Within DFT-PBEsol, monoclinic Ga3In9La2 (Cm) (remark: doubtful) is found to have a density of states within about 0.4 eV of the Fermi level of 0.240 states/eV per atom.
Within DFT-PBEsol, La2Ru6Si3Ge (P-6m2) is found to have a density of states within about 0.4 eV of the Fermi level of 0.860 states/eV per atom.